Computed values

Calculations on a vacancy–La defect pair (v(O)–La(Zr)) in monoclinic ZrO₂ (charge -2, spin 1/2, on the O site with 3 Zr at a mean 2.09 Å, about C1 symmetry, nucleus: Zr with 6 O at 2.16 to 2.46 Å, with the most spin) with r2SCAN on HSE06 geometries (remark: not checked against measurements) yield a quadrupole coupling eQVzz/h of ⁹¹Zr of -38.7 MHz.

Calculations on a gain peak (mostly the rock of CH3 bonded to N; the higher in wavenumber of 2 such) in the infrared difference spectrum (after less before, reacting groups only, field normal to the surface, 20 cm-1 line width) of the step O-SiMe3* + Sn(NMe2)4 → O-Sn(NMe2)3* + SiMe3(NMe2) (earlier: SiMe3(NMe2) binds at O-H and loses NMe2 as HNMe2) on SiO₂(101) (α-cristobalite, 4.9 single silanols/nm²) (1.6 nm² cell) with r2SCAN+rVV10 (remark: such values missed their lab check in r2SCAN+rVV10; the product may have lower forms) yield a harmonic wavenumber of 1145 cm-1.